- ordered Ge0.5Si0.5O2 (C2221), (110) facet, 15.2-Å-thick slab: MACE-MPA-0 (machine-learned potential) surface energy σ 0.91 J/m^2